Task: estimate the r²SCAN result for the (110) surface of Sr2MgZn (P4/mmm) (5.5 Å film) (remark: doubtful).
Answer: density of states within about 0.2 eV of the Fermi energy 0.880 states/eV per atom

Task: estimate the PET-MAD-S 1.6 (machine-learned potential) result for tetragonal ZnBeSi<sub>2</sub>As<sub>4</sub> (I-4).
Answer: mean atomic volume 20.2 Å³ per atom

Q: What does r²SCAN give for Hf2Nb7C6 (P1)?
A: The density of states within about 0.4 eV of the Fermi energy is 0.299 states/eV per atom.

Q: What does r²SCAN give for CuIn (P63/mmc)?
A: The length of lattice vector a is 7.796 Å and the length of lattice vector c is 4.224 Å.

Task: estimate the HSEsol result for the point defect Ag<sub>Ru</sub> in hexagonal PtRu<sub>3</sub> (P6<sub>3</sub>/mmc) (1-in-18 replacement).
Answer: density of states within about 0.4 eV of the Fermi energy 0.762 states/eV per atom

Task: estimate the r²SCAN+SOC result for the (110) face of monoclinic AlAg<sub>2</sub>La<sub>8</sub> (C2/m) (9.8 Å thick).
Answer: work function φ 2.70 eV

Task: estimate the r²SCAN result for trigonal Co<sub>2</sub>RuMo<sub>3</sub>Si<sub>3</sub> (P3m1).
Answer: mean atomic volume 14.8 Å³ per atom

Task: estimate the r²SCAN+SOC result for the (0001) face of rhombohedral WTa<sub>3</sub> (R-3m) (4.7 Å thick).
Answer: calculated energy gap 0.00 eV

Task: estimate the vdW-DF3-opt2 result for a neutral Te-on-Pt antisite (next to 2 S and 4 Te) in Pt4S2Se3Te3 (P1) (24-atom cell).
Answer: density of states within about 0.4 eV of the Fermi energy 0.322 states/eV per atom

Q: What does r²SCAN give for CsCl-type CoSi (Pm-3m)?
A: The density of states within about 0.4 eV of the Fermi energy is 0.501 states/eV per atom, the spin polarization near E<sub>F</sub> is -63.81 % and the highest spin moment of any atom is 0.964 Bohr magnetons.

Task: estimate the PBEsol result for V4Co4Si3Ge (P-43m) (remark: doubtful).
Answer: hole effective mass m<sub>h</sub>* harmonically averaged over directions 0.684 m_e

Q: What does r²SCAN give for the point defect Sn<sub>Al</sub> (site 1 of 4) in monoclinic Al<sub>2</sub>BP<sub>3</sub> (Cm) (1-in-24 replacement)?
A: The length of lattice vector a is 18.92 Å, the unit cell dimension b is 3.632 Å, the length of lattice vector c is 6.415 Å, the average bond length at the dopant site (4 nearest neighbors) is 2.452 Å and the change in average atomic volume is 0.477 %.

Q: What does HSE06 give for the point defect B<sub>Be</sub> in trigonal Zn<sub>3</sub>BeTe<sub>4</sub> (P3m1) (1-in-4 replacement)?
A: The calculated max. energy gap near E<sub>F</sub> is 0.679 eV and the calculated HOMO-LUMO gap is 0.000 eV.

Q: What does HSE06 give for the point defect B<sub>Si</sub> (site 1 of 2) in tetragonal CdMgSi<sub>2</sub>P<sub>4</sub> (I-4) (1-in-8 replacement)?
A: The calculated max. energy gap near E<sub>F</sub> is 1.896 eV and the calculated HOMO-LUMO gap is 0.000 eV.

Q: What does PET-OMAD-S (machine-learned potential) give for the neutral point defect Va<sub>Si</sub> (4-fold site) in tetragonal ZnCu<sub>4</sub>Ca<sub>2</sub>Si<sub>3</sub> (P-4m2) (relative to the pure elements, supercell of 30 atoms)?
A: The E<sub>form</sub> is 2.06 eV.

Task: estimate the r²SCAN result for tetragonal Mg<sub>2</sub>STe (I-42d).
Answer: formation enthalpy -1.33 eV atom⁻¹

Q: What does PBEsol give for the neutral point defect Va<sub>Au</sub> (next to 8 Ag and 4 Au) in orthorhombic In<sub>2</sub>Ag<sub>4</sub>Au<sub>5</sub> (Pbam) (relative to the pure elements, supercell of 44 atoms)?
A: The E<sub>form</sub> is 0.83 eV.

Task: estimate the r²SCAN result for Pt7Ag5 (C2/m).
Answer: length of lattice vector a 9.787 Å, unit cell dimension b 5.617 Å, length of lattice vector c 8.436 Å, density ρ 16.61 g cm⁻³, ⟨d<sub>NN</sub>⟩ 2.783 Å and ∠(a, c) of the conventional cell 124.8 °

Task: estimate the SG4 result for a (001)-cut slab of IrBaAs<sub>2</sub> (approximately 11 Å thick, indexed in the ordered unit cell, with Ru on the outermost Ir sites).
Answer: work function φ 3.22 eV

Task: estimate the MACE-MPA-0 (machine-learned potential) result for the (100) face of tetragonal NbTa<sub>2</sub>O<sub>6</sub> (P4<sub>2</sub>/mnm) (9.9 Å thick).
Answer: surface formation energy 1.00 J/m^2

Q: What does PBEsol give for N substituting for C (next to 3 Nb and 3 Ta) in VNb2TaC4 (R-3m) (1 in 16)?
A: The ΔE<sub>sub</sub> is -1.13 eV.

Q: What does HSE06 give for monoclinic Ga<sub>2</sub>InP<sub>3</sub> (C2/m)?
A: The mean atomic volume is 22.2 Å³ per atom.

Task: estimate the PBEsol result for the point defect Mn<sub>V</sub> in A15 V<sub>3</sub>Ge (1-in-24 replacement).
Answer: density of states within about 0.4 eV of the Fermi energy 1.202 states/eV per atom

Task: estimate the PBEsol result for the (110) face of tetragonal AlPt<sub>2</sub>Mn (P4/mmm) (8.0 Å thick) (remark: not the ground state; doubtful).
Answer: density of states within about 0.2 eV of the Fermi energy 0.502 states/eV per atom

Q: What does r²SCAN-L give for orthorhombic SnVW<sub>2</sub>S<sub>8</sub> (Imm2) (remark: doubtful: it includes the strain energy of another functional's geometry)?
A: The formation enthalpy is -0.67 eV atom⁻¹.

Q: What does r²SCAN give for the point defect Cd<sub>Ag</sub> in monoclinic AgAs<sub>2</sub> (P2<sub>1</sub>/c) (1-in-8 replacement)?
A: The ΔE<sub>sub</sub> is 0.16 eV.

Q: What does PET-OMat-S (machine-learned potential) give for orthorhombic PbTlBr<sub>3</sub> (Cmcm)?
A: The formation enthalpy is -1.06 eV atom⁻¹.

Q: What does rigid-ion Morse (force field) give for triclinic SrGe<sub>2</sub>O<sub>5</sub> (P-1) (remark: doubtful)?
A: The bulk modulus B is 137 GPa.

Q: What does r²SCAN give for the (10-11) face of rhombohedral Pt<sub>4</sub>Fe (R-3m) (9.4 Å thick)?
A: The work function φ is 5.34 eV.

Task: estimate the mBEEF result for the (10-10) surface of Mg6ZnIn2 (P-62m) (7.0 Å film).
Answer: density of states within about 0.2 eV of the Fermi energy 0.430 states/eV per atom

Task: estimate the HSE06 result for the neutral point defect Hf<sub>Ti</sub> (3-fold site) in hexagonal Ti<sub>3</sub>HfC<sub>2</sub> (P6<sub>3</sub>/mmc) (relative to the pure elements, supercell of 48 atoms) (remark: doubtful: it includes the strain energy of another functional's geometry).
Answer: E<sub>form</sub> 0.21 eV

Task: estimate the r²SCAN+rVV10 result for the neutral point defect Zr<sub>Si</sub> (site 2 of 3) in tetragonal Ni<sub>3</sub>PtZr<sub>2</sub>Si<sub>4</sub> (P-4m2) (40-atom host supercell).
Answer: density of states within about 0.4 eV of the Fermi energy 0.467 states/eV per atom